Calculated properties

At the PBE+D3 level, NbMn2 (P63/mmc) shows a local spin moment on Nb of 0.01 Bohr magnetons and a local spin moment on Mn of 0.73 Bohr magnetons.

According to revTPSS, lacunar spinel GaNb4S8 has a local spin moment on Nb of 0.00 Bohr magnetons.

According to vdW-DF2, NbCo3 (P63mc) has a local spin moment on Nb of 0.27 Bohr magnetons and a local spin moment on Co of 1.42 Bohr magnetons.

At the r2SCAN0 level, half-Heusler NbFeSb shows a local spin moment on Nb of 1.24 Bohr magnetons and a local spin moment on Fe of 2.07 Bohr magnetons.

According to r2SCAN0, A15 Nb3Al has a local spin moment on Nb of 0.37 Bohr magnetons.